{"formula": "Ba3V2O8", "sg": "R-3m", "case": "(0001) surface", "xc": "r2SCAN+U", "ΔE_H* (anion site) [eV]": 0.89}
{"formula": "LiVSiO4", "sg": "Pnma", "case": "(010) surface, on: anion", "xc": "r2SCAN+U", "ΔE_H* (anion site) [eV]": 0.05}
{"formula": "monoclinic Cd2 Ni1 O6 Te1(0 1 0) surface", "sg": "P2₁/c", "xc": "r2SCAN+U", "ΔE_H* (anion site) [eV]": -0.62}
{"formula": "monoclinic Cu1 Mg2 O8 V2(0 0 1) surface", "sg": "P2₁/c", "case": "on: anion", "xc": "r2SCAN+U", "ΔE_H* (anion site) [eV]": -1.74}